DFT results

We ran r²SCAN on r²SCAN+rVV10 geometries on an O atom (bonded to C, and to Ru of the surface) of intact adsorbed tBuCOOH on clean (0001) surface of ruthenium (coverage 0.99 per nm²) and found that its O Bader charge (ground state) is -1.20 e, its Bader charge of O with the core hole (hole charge included) is -0.74 e and its increase in the adsorbate's Bader electron population with the core hole (an overestimate of the charge transfer) is 0.54. When cubic GaAuLi2 in F-43m is calculated with RPBE (remark: not checked against measurements), the ρ₀λ product (constant mean free path approximation) is 9.48 ×10⁻¹⁶ Ω m².